First-principles data

Q: What does r2SCAN give for Mg2Ba2SeS3 in Pmm2 (+2% uniaxial strain along [001], other dimensions held)?
A: The static relative permittivity is 13.6.